Simulation summary

We ran DFT-HSE06 on AlPbO3 (space group P-31m) (+1% uniaxial strain along [11-20], other dimensions held) and found that its calculated energy gap is 1.35 eV. When NaBiTe2 (space group R3m) (on the lattice of InBiTe2) is calculated with DFT-HSE06, the calculated energy gap is 1.42 eV.